First-principles data

## Ca₂MnO₃ (calcium manganese oxide) (space group Immm)
hybrid DFT (HSE06) results
net magnetization: 0.83 μB per atom

## Pd-Ni compound Pd₂Ni₃ (space group R-3m), (10-11) face, 9.0 Å thick layer
DFT (PBEsol) results
net magnetization: 0.54 μB per atom